According to PBEsol ΔSCF on r2SCAN+rVV10 geometries, a surface Zr atom (bonded to 6 O and H; 1.8 Å below the adsorbate-free surface's top heavy atom) beside intact adsorbed SiH2(NHtBu)2 on hydroxyl-covered monoclinic ZrO$_{2}$($\bar{1}$11) with a bridging OH density of 4.5 × 10¹⁴ cm⁻² (coverage 0.75 per nm²) (remark: its lab check passed, but had no case like this; its calibration, in a metal, may not carry over; a bond of the surface opens; less sure for a transition metal in a compound) has a Zr 3d5/2 core-level binding energy (CLBE, from the surface's pre-adsorption vacuum level, aligned to one measured peak) of 185.83 eV.